| Crystal | Case | Method | Remark | Result |
|---|---|---|---|---|
| Cl2 on fluorinated monoclinic HfO2(-111) with 18.3 F/nm² | non-dissociative adsorption, θ = 0.76 nm⁻² | r2SCAN+rVV10 | the surface is metastable, as it has a lower form | surface preparation energy (distortion to the adsorption geometry) 0.05 eV; adsorbate strain energy (distortion/interaction analysis) 0.00 eV; interaction energy of adsorbate and substrate frozen in their adsorbed geometries -0.43 eV; E_c^nl contribution to E_ads -0.21 eV; ΔE_ZPE on adsorption 0.02 eV; top harmonic vibrational wavenumber of the adsorbate 543 cm-1 |
| tetrahydrofuran adsorbed on hydroxylated α-Al2O3(0001), with 15.3 bridging OH per nm² | non-dissociative adsorption, θ = 0.73 nm⁻² | r2SCAN+rVV10 | - | surface preparation energy (distortion to the adsorption geometry) 0.05 eV; adsorbate strain energy (distortion/interaction analysis) 0.02 eV; interaction energy of adsorbate and substrate frozen in their adsorbed geometries -0.75 eV; E_c^nl contribution to E_ads -0.29 eV |
| RuCp2 adsorbed on TiN(111), with a full layer of NH in the places of the next N | coverage 1.08 per nm², intact | r2SCAN+rVV10 | an idealized termination | surface preparation energy (distortion to the adsorption geometry) 0.03 eV; adsorbate strain energy (distortion/interaction analysis) 0.00 eV; interaction energy of adsorbate and substrate frozen in their adsorbed geometries -0.65 eV; E_c^nl contribution to E_ads -0.48 eV |
| adsorbed N2H4 on Si(111):CH3 with every surface Si site bearing one CH3 | non-dissociative adsorption, θ = 0.87 nm⁻² | r2SCAN+rVV10 | - | surface preparation energy (distortion to the adsorption geometry) 0.01 eV; adsorbate strain energy (distortion/interaction analysis) -0.01 eV; interaction energy of adsorbate and substrate frozen in their adsorbed geometries -0.22 eV; E_c^nl contribution to E_ads -0.11 eV; ΔE_ZPE on adsorption 0.02 eV; top harmonic vibrational wavenumber of the adsorbate 3544 cm-1 |
| SiH(NMe2)3 adsorbed on amorphous SiO2 with 4.1 OH per nm² | non-dissociative adsorption, θ = 0.69 nm⁻² | r2SCAN+rVV10 | one small patch, and a learned potential made the glass; the surface is metastable, as it has a lower form | surface preparation energy (distortion to the adsorption geometry) 0.30 eV; adsorbate strain energy (distortion/interaction analysis) 0.18 eV; interaction energy of adsorbate and substrate frozen in their adsorbed geometries -1.73 eV; E_c^nl contribution to E_ads -0.56 eV |
| SiMe3Cl adsorbed on Ge(100)-(2×1), with one OH and one H on each dimer, and every OH on the same side of the row | non-dissociative adsorption, θ = 0.78 nm⁻² | r2SCAN+rVV10 | at best metastable, as a reacted form is lower in r2SCAN+rVV10 | surface preparation energy (distortion to the adsorption geometry) 0.08 eV; adsorbate strain energy (distortion/interaction analysis) 0.02 eV; interaction energy of adsorbate and substrate frozen in their adsorbed geometries -0.63 eV; E_c^nl contribution to E_ads -0.32 eV |